Calculated properties

Cu1 Ni2 Ti1 [P4/mmm], neutral antisite Ti on the Ni sublattice (TiNi), 32-atom cell | r²SCAN | density of states within about 0.4 eV of the Fermi level 0.523 states/eV per atom | spin polarisation near the Fermi level 12.29 % | net spin moment of the cell 3.418 μB | largest spin moment on one atom 1.066 μB
Cd1 Er1 Ni4 [F$\bar{4}$3m] | GGA-PBEsol (remark: doubtful) | density of states within about 0.4 eV of the Fermi level 1.643 states/eV per atom
Mg1 S2 Se1 Zn2 [Imm2], (010) facet, 11.8 Å film | HSEsol | ionization energy 6.65 eV
Bi2O2Te [I4/mmm], Gd substituting for Bi, 1 in 10 | PBEsol+U | density of states within about 0.4 eV of the Fermi level 0.049 states/eV per atom | spin polarisation near the Fermi level 0.58 % | net spin moment of the cell 7 μB | largest spin moment on one atom 6.863 μB
Cu$_2$SnS$_3$ (dicopper tin trisulfide) [Cmc2$_1$], (100) facet, 11.4 Å film | LDA (remark: doubtful: it includes the strain energy of another functional's geometry) | surface energy 0.40 J/m²
Br6 Ge1 Pb2 [P$\bar{3}$1m], Pb-site Sn (SnPb), 1 in 6 | r2SCAN+rVV10 | substitution energy 0.71 eV
Nb1 Rh5 Si1 [P4/mmm], Rh-site Ir (IrRh) (11-fold site), 1 in 20 | GGA-PBEsol | density of states within about 0.4 eV of the Fermi level 0.721 states/eV per atom
As2 Ga1 In3 P2 [R3m], As-site Sb (SbAs) (site 3 of 4), 1 in 12 | r²SCAN | substitution energy 0.76 eV
Ba3 O3 S4 V2 [P6$_3$], vanadium-site Nb ($\mathrm{Nb_{V}}$) (3-fold site), 1 in 4 | r²SCAN | density of states within about 0.4 eV of the Fermi level 0.178 states/eV per atom | spin polarisation near the Fermi level 98.59 % | net spin moment of the cell 3.999 μB | largest spin moment on one atom 1.858 μB
As5 Sb3 Se12 [Pm] | HSE06+D3 | energy of mixing from Sb2Se3 and As2Se3 in the Pnma structure 12.83 meV/atom
Ge1 Sb1 V1 [P4/nmm] | TASK | density of states within about 0.2 eV of the Fermi level 0.245 states/eV per atom
Ag1 Mg4 Pd1 Pt2 [R$\bar{3}$m], (11$\bar{2}$0) facet, 6.7 Å film | r²SCAN | work function 4.14 eV
D022 VPt$_3$ [I4/mmm], (100) facet, 5.8 Å film | LDA (remark: doubtful: it includes the strain energy of another functional's geometry) | surface energy 2.86 J/m²
Sn1 Te5 [P2/m], (100) facet, 21.9 Å film | r²SCAN | theoretical band gap 0.00 eV
K1 O5 Ru1 Sr2 [Immm], (100) facet, 7.7 Å film | r²SCAN (remark: not the ground state) | ionization energy 3.12 eV
Cd1 Mg1 Se2 [Cm], (010) facet, 6.4 Å film | HSE06 | theoretical band gap 2.96 eV
MgCdS2 [Pmc21], (010) surface, 14.1 Å film | BEEF-vdW (remark: doubtful: it includes the strain energy of another functional's geometry) | surface energy 0.44 J/m²
Al1 As1 Ga4 Sb4 [R3m] | OFR2 (remark: doubtful: it includes the strain energy of another functional's geometry) | formation energy -0.21 eV per atom
Bi2 Mg1 Sn1 [I$\bar{4}$2d], (110) facet, 11.9 Å film | GGA-PBEsol | ionization energy 4.41 eV
Zr4RuRh [P4/mmm], (110) surface, 9.3 Å film | HSE06 | work function 3.90 eV
Rb2S3Si [C2/m, #12], Rb-site K (5-fold site), on 1 of 12 sublattice sites | GGA-PBEsol | substitution energy 0.06 eV
Cd1 Mg2 Se4 Zn1 [I$\bar{4}$2m], (100) facet, 8.9 Å film | r²SCAN | surface energy 1.16 J/m²
MgHfNi2Bi2 [I-42d] | PET-OMat-S+D3(BJ) (machine-learned potential) | lowest optical phonon at the zone centre (negative if imaginary) 74.38 cm⁻¹
Co3 Fe1 Ni2 [P3m1] | GGA-PBEsol | density of states within about 0.2 eV of the Fermi level 1.165 states/eV per atom | spin polarisation near the Fermi level -59.97 % | shear modulus (Hill average) 90.97 GPa | Young's modulus (Hill average) 239.4 GPa | elastic constant C11 377.6 GPa | elastic constant C12 145.4 GPa
Al1 As1 C2 Nb4 [P$\bar{6}$m2], (11$\bar{2}$0) facet, 4.8 Å film | HSE12s | work function 3.90 eV
Ga3 In2 Ni1 Y3 [P$\bar{6}$2m], (10$\bar{1}$0) facet, 6.1 Å film | BEEF-vdW | density of states within about 0.2 eV of the Fermi level 0.882 states/eV per atom
Au4 Cu1 [I4/m], (100) facet, 6.4 Å film | EAM (force field) | surface energy 1.71 J/m²; vs lab value: Cu0.2Au0.8 (alloy): mean surface energy 1.14 J/m² (1123 K)
S1 Sc1 Se1 [P2$_1$], (100) facet, 14.7 Å film | HSE06 (remark: doubtful: the cells may differ in a second way, such as a distortion that only some of them made, so their differences needn't come from the stated change) | ionization energy 4.95 eV
β-cristobalite silicon dioxide [I$\bar{4}$2d], Si-site Cr (CrSi), 1 in 16 | GGA-PBEsol | net spin moment of the cell 2 μB | largest spin moment on one atom 1.542 μB
Mg2 Sc1 Sn3 [Cmmm], (100) facet, 9.0 Å film | r2SCAN+D3(BJ)-ATM | surface energy 0.80 J/m²
Ga1 In5 Mg4, slab model of the (001) surface, about 14 Å thick (on the ordered crystal's own axes) | BEEF-vdW | work function 4.00 eV
Pd2NiAu3Sn6 [C2/m] | HSE06 (remark: doubtful: it includes the strain energy of another functional's geometry) | formation energy -0.34 eV per atom